PBEsol predicts that VAl3 in I4/mmm (D022 structure, in shear on (001) along [110], other stresses relaxed) (remark: not checked against measurements; in r2SCAN an instability sets in before the peak) has a critical engineering shear strain at the stress peak of 24.5 %.

r2SCAN predicts that wurtzite CdSe, space group P6₃mc (No. 186), doped with Br at 1.39% of the Se sites (2.4×10^20 cm^-3) (periodic doping, neutral charge state, lattice vectors held at pristine r2SCAN+rVV10 values, SOC off) (remark: not checked against measurements) has a Fermi level relative to the conduction band minimum in the rigid-band model of the undoped host with the same number of electrons of 0.813 eV and a DOS at the Fermi level in the rigid-band approximation (undoped host, same electron density) of 6.7e+20 per eV per cm³.

r2SCAN with semicore states predicts that an O atom (bonded to 2 Ga and 1 Zn at 1.84 to 1.98 Å) in amorphous mixed oxide of indium, gallium and zinc in the atomic proportions 1:2:1 (non-defective cell, melt-quench realization 7) (remark: such values missed their lab check; a learned potential made the glass) has a C_Q (e²qQ/h) of ¹⁷O of 3.81 MHz.

ωB97X-D3(BJ) predicts that the reactant complex of the gas-phase ligand exchange Hf(N(CH3)2)4 + Al(CH3)2Cl → Hf(N(CH3)2)3Cl + Al(N(CH3)2)(CH3)2 (singlet spin state) has a Hf–N distance (bond broken in the reaction) of 2.25 angstrom, a Hf–N Mayer BO (bond cleaved in the reaction) of 0.58, an Al–Cl distance (bond broken in the reaction) of 2.16 angstrom, an Al–Cl Mayer BO (bond cleaved in the reaction) of 1.00, a d(Hf–Cl) for the bond formed by the reaction of 3.82 angstrom and a Mayer bond index of the Hf-Cl bond that the reaction creates of 0.07.

rev-vdW-DF2 gives the band of the O-H stretch of weakly hydrogen-bonded OH bonded to Si (2 modes per cell) at the reacting site after the step O-MoCl4* + SiH4 → O-MoHCl3* + SiH3Cl (earlier: MoCl5 binds at O-H and loses Cl as HCl) on (101)-oriented alpha-cristobalite SiO$_{2}$ with 4.9 Q3 Si-OH surface sites per nm² (1.6 nm² per periodic cell) (remark: not checked against measurements; the product may have lower forms) a per-cell infrared absorption intensity for light polarized normal to the surface of 180 km/mol.

r2SCAN+rVV10 gives a single Au adatom on Cu(110) an adatom–Cu bond length (shortest) at the most stable site of 2.53 angstrom, an adatom z coordinate at its ground-state site, with the clean surface's topmost atom at z = 0 of 1.33 angstrom, a Bader charge in the most favourable adsorption site of -0.42 e and a magnitude of the Hirshfeld atomic spin population N↑ − N↓ of the adatom at the minimum-energy site of 0.00 Bohr magnetons.

ωB97M-V/C-PCM//B3LYP-D4 predicts that the aqueous cleavage of the Si-O bond of Si(SiH3)3-OH (a cluster model of silicon) by water (3 further explicit waters, in pure water, an alternative to the lowest path found, associative path) (remark: this method missed its lab check) has an effective activation Gibbs energy at 25 °C (maximum rise above the lowest preceding minimum, reactants included) of 110.9 kJ/mol.

BEEF-vdW on rescaled rev-vdW-DF2 geometries predicts that an interstitial nitrogen impurity just beneath the (110) face of tungsten (nitrogen overlayer of 10.5 atoms/nm² (6 per cell), most loosely bound atom at its most stable interstitial site 2.15–4.3 Å deep, others left adsorbed) (remark: the same calculation in rev-vdW-DF2 missed its lab check on pure metals) has an energy with respect to surface-adsorbed N of 1.63 eV.

r2SCAN ΔSCF on r2SCAN+rVV10 geometries gives an N atom (in C6H14N; bonded to 2 C, and to Ti of the surface) of the adsorbed product of the step SiH3(NiPr2) → SiH3* + NiPr2* on pristine TiN (100) facet (surface coverage 0.86 nm⁻²) (remark: its lab check passed, but had no case like this; the product may have lower forms) a N 1s BE (vs. E$_{F}$, one-point calibration to experiment) of 397.65 eV, a ΔBE(N 1s) vs. the substrate peak of 0.43 eV, a N 1s BE shift from the substrate line (initial-state part only) of -0.40 eV and a final-state contribution to the N 1s core-level shift relative to the substrate peak of 0.83 eV.

RPBE//r2SCAN+rVV10 predicts that the reaction Si2Cl6(g) → Si2Cl5* + Cl* (dissociative adsorption) at neighbouring atoms of two dimers in one row (bare Si and bare Si) on otherwise H-covered Si(001)-2×1 (2.36 nm² cell) (remark: not checked against measurements) has an adsorption energy prior to reaction, negative for binding of 0.57 eV and a reaction energy relative to the separated reactants of -1.55 eV.

rev-vdW-DF2//r2SCAN+rVV10 gives the reaction WF6 → WF5* + F* (dissociative adsorption) on bare Pd(111) (1.05 nm² cell) (remark: not checked against measurements; its electronic state is in doubt) an adsorption energy prior to reaction, negative for binding of -0.30 eV, a reaction energy relative to the separated reactants of 0.73 eV and an energy change from the separated reactants to the product, at the best site located of 0.66 eV.

harmonic transition-state theory on r2SCAN+rVV10//rev-vdW-DF2 predicts that the reaction NiCpN* → NiN* + (Cp)* on Al-terminated Ni2Al3(10-11) (remark: the same calculation in rev-vdW-DF2 missed its lab check on barriers; the surface itself rearranges; only an estimate, as no saddle converged; further bonds break past the saddle) has a log10 of the forward rate constant in s⁻¹ at 200 °C of 2.4, a log10 of the forward rate constant in s⁻¹ at 300 °C of 4.2, a log10 of the forward rate constant in s⁻¹ at 400 °C of 5.5 and a log10 of the backward rate constant in site⁻¹ s⁻¹ at 300 °C and unit coverages of 12.2.

r2SCAN + transition-state theory with r2SCAN vibrations gives MoSi2 in I4/mmm (stoichiometric crystal) (remark: this method missed its lab check on diffusion in compounds; uses lower magnetic states in which it wasn't relaxed; may not be converged with the cell's size; a lower path may exist) an activation energy for net-transport (non-tracer) diffusion of whole formula units in the basal plane at 300 °C of 6.97 eV, a log10 of the mass-transport (not tracer) diffusion coefficient of whole formula units in cm²/s at 100 °C in the basal plane of -92.5, a log10 of the mass-transport (not tracer) diffusion coefficient of whole formula units in cm²/s at 300 °C in the basal plane of -59.7, a log10 of the mass-transport (not tracer) diffusion coefficient of whole formula units in cm²/s at 400 °C in the basal plane of -50.6, a pre-exponential factor of the net-transport (non-tracer) diffusion coefficient of whole formula units in the basal plane of 40 cm²/s and a diffusional activation volume, net transport of stoichiometric formula units rather than tracer, in-plane (basal) of 1.25 atomic volumes.

HISS predicts that hydrogen interstitial (H_i) in amorphous In-W oxide with In:W = 14:1 (156-atom model no. 4, E$_{F}$ = E$_{CBM}$, chemical potential from ½H$_{2}$) (remark: a learned potential made the glass; not checked against measurements; includes a lasting rearrangement of the glass) has a formation energy E$_{f}$ at the most favorable site for OH with two neighboring trapped electrons at charge -1 of -0.43 eV.

HSE06 predicts that S$_\text{C}$ in 4H-SiC in P6$_{3}$mc, #186 (4H polytype, charge +1, spin 1/2, on the hexagonal site of C, about Cs symmetry, nucleus: Si with 4 C at 1.87 to 1.89 Å, 3.12 Å from the atom with the most spin, mean of 2 alike) (remark: rough, as it's sensitive to the k-mesh; the isotropic part lacks core polarization) has a ²⁹Si Fermi contact term of -20.0 MHz and an A$_{dip}$(²⁹Si) (A∥ = A$_{iso}$ + 2A_dip) of -1.37 MHz.

r2SCAN ΔSCF gives Al on Mg's site next to F on O's site in MgO in Fm-3m (charge 0, atom: O with 1 Al at 1.92 Å and 5 Mg at 2.14 to 2.24 Å, 1.9 Å from the defect) (remark: such values missed their lab check) a change in oxygen 1s binding energy from its perfect-crystal value of 0.45 eV, an initial-state O 1s binding-energy shift with respect to the pristine crystal of 0.62 eV and a final-state contribution to the O 1s core-level shift relative to the perfect crystal of -0.17 eV.

PBE0-D3(BJ)/SMD//B3LYP-D4 gives the aqueous cleavage of the Si-P bond of Si(OH)3-PH2 (a cluster model of phosphorus-doped silicon) by HF (3 additional explicit water molecules, 1 M etchant, associative mechanism) (remark: this method missed its lab check) a ΔG$_{RC}$ relative to isolated reactants (T = 25 °C) of 15.1 kJ/mol, a ΔG‡(TS1) relative to separated reactants (Si–F formation + 2 H transfers, 25 °C) of 60.8 kJ/mol, a relative Gibbs energy of the intermediate adduct (25 °C, separated reactants taken as zero) of 36.5 kJ/mol, a ΔG(separated reactants → TS2) for Si–P bond cleavage with transfer of hydrogen at 25 °C of 47.4 kJ/mol and a Gibbs free energy of the product complex relative to the separated reactants at 25 °C of -78.1 kJ/mol.

r2SCAN+rVV10//rev-vdW-DF2 gives CH$_{4}$/RuAl(110) with mixed Al/Ru termination (remark: the same calculation in rev-vdW-DF2 missed its lab check on binding energies; the slab's lower magnetic state isn't used) an adsorption free energy in the harmonic approximation at 200 °C and 10 Pa of 0.60 eV, an adsorption free energy in the harmonic approximation at 300 °C and 10 Pa of 0.76 eV and an adsorption free energy in the harmonic approximation at 400 °C and 10 Pa of 0.93 eV.

BEEF-vdW on rev-vdW-DF2 geometries predicts that an ordered monolayer of the phosphonic acid C12H27O3P (R-PO(OH)2 → RPO3H* + ½ H2, R = dodecyl) on adsorbate-free TiC(100) (remark: not checked against measurements; a small difference, which magnifies errors) has a grafting energy per additional molecule between grafting densities of 3.06 and 3.57 nm⁻² (negative = favourable) of -2.6 eV and a grafting energy per additional molecule between grafting densities of 3.57 and 4.29 nm⁻² (negative = favourable) of -2.1 eV.

LC-ωPBE-D3(BJ)/SMD//B3LYP-D4 gives the breaking of the silicon–germanium bond of SiH(GeH$_{3}$)(OH)-GeH$_{3}$, a cluster mimicking SiGe, by the F⁻ anion with the NH$_{4}$⁺ cation in water (reactants plus 3 explicit H2O, preformed etchant complex conc. 1 M, associative mechanism) (remark: this method missed its lab check; the change with temperature is unreliable; ωB97M-V's barriers for Ge and SiGe are far above those from measured etch rates) a log10 of the Eyring rate constant per bond (s⁻¹) at 80 °C and 1 M preassociated etchant of 1.5.

transition-state theory with Eckart tunneling on PW6B95-D3(BJ)//ωB97X-D3(BJ) predicts that the gas-phase ligand exchange Sb(N(CH3)2)3 + SiH2Cl2 → Sb(N(CH3)2)2Cl + SiH2ClN(CH3)2 (remark: not checked against measurements; part of the path wasn't followed, so the barrier may be higher; a lower saddle may exist; overstated, as the saddle lies below the reactants) has a log10 rate constant (cm3 molecule-1 s-1, 100 °C, high-P limit) of -17.3, a log10 rate constant (cm3 molecule-1 s-1, 200 °C, high-P limit) of -17.1, a log10 rate constant (cm3 molecule-1 s-1, 300 °C, high-P limit) of -16.9 and a log10 rate constant (cm3 molecule-1 s-1, 400 °C, high-P limit) of -16.8.

HSE06-D3(BJ)//r2SCAN+rVV10 gives the reaction GaCl3(g) → GaCl2* + Cl* (dissociative adsorption) at the two atoms of one dimer (bare As and bare As) on clean β2(2×4) reconstruction of InAs(001) (upper dimer, 2.96 nm² supercell) (remark: not checked against measurements) an adsorption energy prior to reaction, negative for binding of -1.93 eV, a reaction energy relative to the separated reactants of 0.13 eV and an energy change from the separated reactants to the product, at the best site located of -0.92 eV.

HISS predicts that oxygen interstitial close to the amorphous HfO$_{2}$/amorphous InGa$_{3}$Zn$_{2}$O$_{8}$ interface (5.9 Å into the amorphous InGa3Zn2O8 from interface 1, bonded to 1 Ga + 1 O + 1 Zn at charge 0, bonded to 3 Ga at charge -2, Fermi level at the VBM of amorphous InGa3Zn2O8, against O2 molecules) (remark: one site in one model; the defect moves or rebonds away from this site; its depth differs with its charge; not checked against measurements) has a formation energy (q = -1) of 4.19 eV.

r2SCAN predicts that a Zn atom (bonded to 4 O; 2.70 Å from the defect) at interstitial H (charge -1; as a hydroxyl; nearest metals Zn at 2.2 Å, Zn at 2.4 Å, In at 2.5 Å, Zn at 2.7 Å and In at 2.7 Å) in amorphous mixed oxide of indium, gallium and zinc in the atomic proportions 5:1:6 (remark: not checked against measurements; a learned potential made the glass; it may ionize in a larger cell; metals trap two of the electrons, and in HSE06 such forms are almost never as stable as charge +1; without the cell's charged background, about 0.2 eV higher per unit of positive charge; with the core hole its sign may differ) has an initial-state Zn 1s core-level binding energy shift relative to the Zn average in the defect-free film of 0.55 eV and an initial-state contribution to the Zn 1s binding energy shift, referenced to the same atom with no defect present of 0.12 eV.

r2SCAN molecular dynamics predicts that one impact of a neutral 5 eV O atom on rearranged configuration of F- and NH-bearing amorphous Si$_{3}$N$_{4}$ (normal incidence at 0 K, aimed 0.1 Å off the highest Si, the path missing an F 0.6 Å above the top by 0.69 Å and an Si 0.8 Å below the top by 0.10 Å, z measured downward from the host's highest atom, negative above it) (remark: one trajectory, not a mean; a learned potential made the glass) has an instantaneous depth of the bombarding particle 67.2 fs into the trajectory of -0.09 angstrom, an instantaneous depth of the bombarding particle 70.2 fs into the trajectory of -0.03 angstrom, an instantaneous depth of the bombarding particle 121.2 fs into the trajectory of -0.46 angstrom, an instantaneous depth of the bombarding particle 143.7 fs into the trajectory of -0.31 angstrom, an instantaneous depth of the bombarding particle 181.2 fs into the trajectory of -0.10 angstrom and an instantaneous depth of the bombarding particle 257.7 fs into the trajectory of -0.08 angstrom.

r2SCAN-D4/SMD//B3LYP-D4 with no outer waters and a literature proton hydration energy predicts that the reduction of neutral [TiF$_{2}$(OH)$_{2}$(H$_{2}$O)$_{2}$] to its monoanion [TiF$_{2}$(OH)$_{2}$(H$_{2}$O)$_{2}$]⁻ in water (remark: the same calculation in ωB97M-V/SMD missed its lab check; the method's mean absolute error on like measurements is 0.26 V) has a standard redox potential (vs. SHE) of -1.52 V.

HSE06 on r2SCAN geometries gives an O atom (bonded to 2 Ga and 1 Zn; 3.37 Å from the defect) at interstitial H (charge +1; as a hydroxyl; nearest metals Ga at 2.4 Å, Ga at 2.4 Å, Ga at 2.8 Å, Zn at 2.9 Å and Ga at 3.0 Å) in gallium zinc oxide (amorphous, 5 Ga per 1 Zn) (remark: such values missed their lab check; a learned potential made the glass) a C_Q (e²qQ/h) of ¹⁷O of 5.41 MHz.

r2SCAN gives a Ga atom (with a share of the trapped electrons; neighbours O at 1.87, 1.90 and 1.97 Å; nearest metal Ga at 2.49 Å; 1.63 Å from the defect) at an O vacancy (charge 0; the missing O was bonded to 2 Ga; nearest metals Ga at 1.4 Å, Ga at 1.6 Å, Ga at 2.7 Å, Ga at 3.6 Å and Ga at 3.6 Å) in amorphous Ga2O3 (remark: such values missed their lab check; a learned potential made the glass; the sign means little, as η is near 1) a gallium-71 quadrupolar coupling C_Q of 27.0 MHz and an asymmetry η$_{Q}$ of the quadrupole coupling tensor of 0.95.

r2SCAN+rVV10 predicts that Si,Ti:HfO$_{2}$, orthorhombic Pbcn, 6.25% Si + 6.25% Ti on cation sites (σ = 0, single SQS configuration, Hf$_{28}$Si$_{2}$Ti$_{2}$O$_{64}$) has an average AIM (Bader) charge of Si of 3.31 e, an average AIM (Bader) charge of Hf of 2.73 e, an average AIM (Bader) charge of Ti of 2.38 e and an average AIM (Bader) charge of O of -1.38 e.

LAK on r2SCAN geometries gives an O atom (bonded to 1 In and 2 Ga; 2.99 Å from the defect) at interstitial H (charge +1; as a hydroxyl; nearest metals Ga at 2.4 Å, Ga at 2.4 Å, Ga at 2.8 Å, Zn at 3.0 Å and Ga at 3.1 Å) in amorphous In-Ga-Zn oxide (In:Ga:Zn = 1:4:1) (remark: such values missed their lab check; a learned potential made the glass) a C_Q (e²qQ/h) of ¹⁷O of 5.40 MHz.

PBEsol on rescaled r2SCAN geometries gives Al$_{3}$Hf in I4/mmm, #139 (D0_22 structure) a bulk N(E$_{F}$) of 0.310 states/(eV atom).

HSE06-D3(BJ)//r2SCAN+rVV10 predicts that the ligand transfer F* + HCOOH → HCOO* + HF, which hands HCOO to a top Zr atom (originally bonded to 6 F) on (100) crystal plane of beta-phase ZrF$_{4}$, as a surface (1.54 nm² slab cell) (remark: not checked against measurements) has a pre-reaction adsorption energy, negative for a bound state of -1.44 eV, an energy change from the separated reactants to the products as adsorbed, desorption not included of -0.16 eV and an overall reaction energy for the lowest-energy surface structure found, separated reactants to separated products of -0.47 eV.